Computed values

At the detailed balance with unit sticking on optB88-vdW//rev-vdW-DF2 level, CH3C(CH2)CH3 on Mo/N-terminated β-Mo2N(001) (remark: the same calculation in rev-vdW-DF2 missed its lab check on binding energies) shows a log10(k_des/s⁻¹) at 200 °C of 2.4, a log10(k_des/s⁻¹) at 300 °C of 5.0 and a log10(k_des/s⁻¹) at 400 °C of 6.8.
According to detailed balance with unit sticking on rev-vdW-DF2, (110)-oriented NiAl with Al(CH3CH(CH2)CH3)2Cl adsorbed on its Al/Ni-terminated surface (remark: this method missed its lab check on binding energies) has a log10(k_des/s⁻¹) at 200 °C of 2.4, a log10(k_des/s⁻¹) at 300 °C of 5.2 and a log10(k_des/s⁻¹) at 400 °C of 7.1.